compound, symmetry, system, theory, remark, result
hexagonal intermetallic SmCuSn(10-12), "P6₃mc, no. 186", "Sn-terminated, with Cu and 2 Sm beneath", r2SCAN, -, work function φ 3.92 eV
tetragonal barium strontium sulfide (Ba₃SrS₄), "P4/mmm, no. 123", "(110)-oriented surface, Ba₃SrS₄-terminated, with Ba₃SrS₄ beneath, from the bulk band edges", HSE06, -, VBM depth below vacuum 4.99 eV
quartz (SiO₂), "P3₂21, no. 154", pair made of the O vacancy and Zr at the Si position, HSE06, Zr_Si–v_O(+2) may not be converged; shallow levels aren't counted, highest charge state in which the defect is stable 2 e
monoclinic rhenium iodide (ReI₃), "P2₁/m, no. 11", "I vacancy, Wyck. 4f, x/a = 0.15, y/b = 0.59, z/c = 0.98", HSE06, -, (0/+1) donor level above the valence band 0.57 eV; (0/+1) donor level below the conduction band 0.76 eV
inverse spinel Zn2SnO4, Imma, -, r2SCAN, -, shortest Zn–O distance 1.98 angstrom; shortest Sn–O distance 2.04 angstrom
tetragonal barium vanadium oxide (Ba₂VO₄), "I4/mmm, no. 139", "(100)-oriented surface, Ba₂VO₄-terminated, with Ba₂VO₄ beneath", r2SCAN+U, -, surface energy 1.01 J m⁻²
cubic diamond (C), -, pair made of a substitutional S dopant and a substitutional P dopant, r2SCAN, -, (+1/+2) double donor level above the valence band 1.75 eV; (-1/+1) transition level above the valence band 3.31 eV; (-2/-1) double acceptor level above the valence band 4.52 eV
hexagonal scandium iron silicide (Sc₂Fe₃Si), "P6₃/mmc, no. 194", "(10-12)-oriented surface, Sc-terminated, with 2 Fe, Sc and Fe beneath", r2SCAN, -, work function φ 3.32 eV
alpha-Al₂O₃, "R-3c, no. 167", pair made of Si at the Al position and N at the O position, HSE06, -, (+2/+3) triple donor level above the valence band 0.61 eV; (+2/+3) triple donor level below the conduction band 7.49 eV; (+1/+2) double donor level above the valence band 0.81 eV; (+1/+2) double donor level below the conduction band 7.29 eV; (0/+1) donor level above the valence band 2.24 eV; (0/+1) donor level below the conduction band 5.86 eV
tetragonal LaNi₂B₂C, "I4/mmm, no. 139", "neutral C vacancy, C-rich limit", r2SCAN, -, formation energy 0.78 eV
β-PbTeO₃(110), -, "terminated by a half-occupied layer of Pb₂Te₂, with 2 O beneath, from the bulk band edges", r2SCAN, -, VBM depth below vacuum 5.97 eV
lonsdaleite Si, -, -, r2SCAN with HSE06 band edges, -, Fermi-level limit for hole doping measured upward from the top of the valence band -1.55 eV; n-type pinning energy below the conduction band minimum -1.17 eV